r2SCAN+rVV10 gives AgCaSeF [P4/nmm, no. 129] a ΔHf of -2.22 eV atom⁻¹.